First-principles data

With r²SCAN on HSE06 geometries, we obtain for the (V_O–V_O) defect complex in ferroelectric orthorhombic hafnium dioxide (charge -1, spin 1/2, on the O site with 4 Hf at a mean 2.18 Å and the O site with 4 Hf at a mean 2.18 Å, about C1 symmetry, nucleus: Hf with 6 O at 2.03 to 2.20 Å, 3.32 Å from the atom with the most spin) (remark: this charge is never the stable one; the electron may be partly the host's own) a net spin on the atom (in its Voronoi cell) of 0.042 electrons. Calculations on the breaking of the Si-N bond of the SiN_x model cluster Si(NH2)2F-NH2 by the HF/H3O⁺ pair in water (3 further explicit waters, etchant at 1 mol/L, its parts already together, associative path) with ωB97M-V/SMD//B3LYP-D4 (remark: this method missed its lab check) yield a Gibbs energy of the fourth intermediate relative to the separated reactants (adduct, 25 °C) of -113.6 kJ/mol, a Gibbs energy of the third transition state relative to the separated reactants (3 H transfers, 25 °C) of -100.0 kJ/mol, a Gibbs energy of the fifth intermediate relative to the separated reactants (adduct, 25 °C) of -180.5 kJ/mol, a Gibbs energy of the fourth transition state relative to the separated reactants (Si-N breaks, 25 °C) of -128.7 kJ/mol and a Gibbs energy of the product complex relative to the separated reactants (25 °C) of -196.0 kJ/mol. With ωB97X-D3(BJ), we obtain for gaseous In(O)H (name: hydridooxoindium) a zero-point energy of 0.238 eV. Calculations on interstitial B in RuAl (Pm-3m) (most stable site, B next to 2 Al and 4 Ru, B taken from α-rhombohedral B) with r²SCAN+rVV10 on rescaled r²SCAN geometries (remark: not checked against measurements) yield a solution energy (without zero-point energy) of 0.89 eV.